amorphous InGaZnO4 of low density (4.75 g/cm³), O atom (bonded to 2 In and 1 Ga; 3.40 Å from the defect) at an O vacancy (charge +2; the missing O was bonded to 3 In and 1 Ga; nearest metals In at 2.0 Å, Ga at 2.2 Å, In at 2.4 Å, In at 2.8 Å and Zn at 3.5 Å) | LAK on r2SCAN geometries (remark: such values missed their lab check; a learned potential made the glass) | ¹⁷O quadrupolar coupling constant C_Q: 3.40 MHz